First-principles data

- LaB6 in Pm-3m: r2SCAN meta-GGA density 4.72 g/cm³, energy above competing phases -183 meV/atom, cohesive energy 6.50 eV/atom, states at Fermi level 0.11 per eV per atom [lab value: density = 4.73 g/cm³, cohesive energy = 6.249 eV per atom (atomisation enthalpy at 298 K, laser-induced fluorescence)]
- YSe in P6₃/mmc, hexagonal: r2SCAN meta-GGA density 5.71 g/cm³, cohesive energy 5.27 eV/atom, states at Fermi level 0.564 per eV per atom
- AlCu₂Sr in R3̄m, rhombohedral: r2SCAN meta-GGA density 4.75 g/cm³, energy above competing phases -21 meV/atom, cohesive energy 3.55 eV/atom, states at Fermi level 0.44 per eV per atom
- NaPF₆ in Fm3̄m, cubic: r²SCAN+rVV10 density 2.44 g/cm³, energy above competing phases 20 meV/atom, cohesive energy 4.22 eV/atom [lab value: density = 2.369 g/cm³ (298 K)]
- Ga₂YSi₂ in P3̄m1, trigonal: r2SCAN meta-GGA density 4.70 g/cm³, energy above competing phases 117 meV/atom, cohesive energy 4.17 eV/atom, states at Fermi level 0.25 per eV per atom
- AlGaCl₄ in Pnna, orthorhombic: r2SCAN meta-GGA density 2.38 g/cm³, energy above competing phases 14 meV/atom, cohesive energy 3.41 eV/atom
- Cu₃S₂ in Pn3̄m, cubic: r2SCAN meta-GGA density 5.41 g/cm³, energy above competing phases 74 meV/atom, cohesive energy 3.71 eV/atom, states at Fermi level 0.66 per eV per atom
- RbB₂F₇ in P1, triclinic: r²SCAN+rVV10 density 2.76 g/cm³, energy above competing phases 9 meV/atom, cohesive energy 5.13 eV/atom